Simulation summary

When a surface Al atom (bonded to 5 O, and to Cl of the adsorbate; 0.3 Å below the adsorbate-free surface's top heavy atom) beside intact adsorbed HfCl4 on bare α-Al2O3(1-102) (coverage 0.82 per nm²) is calculated with HSE06 ΔSCF on r²SCAN+rVV10 geometries (remark: its lab check passed, but had no case like this), the ΔBE(Al 2p3/2) vs. the substrate peak is 0.48 eV.
When a surface Al atom (bonded to 3 N, and to Cl of the adsorbate; 0.1 Å above the adsorbate-free surface's top heavy atom) beside reacted Cl2 (split into Cl (on Al) and Cl (on N)) on bare AlN(10-10) (coverage 1.08 per nm²) is calculated with r²SCAN ΔSCF on r²SCAN+rVV10 geometries (remark: its lab check passed, but had no case like this; other products may be lower), the ΔBE(Al 2p3/2) vs. the substrate peak is 1.09 eV, the Al 2p3/2 CLS in the initial-state approximation, relative to the substrate peak is 0.88 eV and the screening component of the substrate-referenced aluminum 2p3/2 binding-energy shift is 0.21 eV.